DFT results

* LaPO₃ (space group No. 160): r²SCANh calculated band-gap energy 4.68 eV
* In₂Ag₂MgBa (space group No. 164): DFT (PBEsol) compression modulus 48 GPa
* CdBa₂B₂O₆ (space group No. 12), [010] axis strained uniaxially by +3%: r2SCAN meta-GGA lowest optical-branch frequency at the BZ center (negative for an imaginary mode) 78.88 cm-1, average electronic part of the relative permittivity 3.374, mean long-wavelength refractive index 1.837
* zincblende beryllium selenide, under 5 GPa pressure: r2SCAN meta-GGA atomic volume 16.3 Å3/atom
* InCuBaSi₂ (space group No. 119), at the lattice parameters of BaCuAlSi₂: HISS lowest optical-branch frequency at the BZ center (negative for an imaginary mode) -26.26 cm-1
* Ca3AlGa2Si2NbO14 (space group C2): DFT (PBEsol) CBM effective mass 1.44 m0
* Ti₈CO (space group No. 225): MACE-MPA-0 (machine-learned potential) atomic volume 14.4 Å3/atom
* Ni₂Nb (space group No. 71): HSE06 hybrid DFT near-Fermi-level density of states (DOS, window half-width ≈ 0.2 eV) 0.452 states/eV per atom, Fermi-surface average of v_F 6.088 10⁵ m/s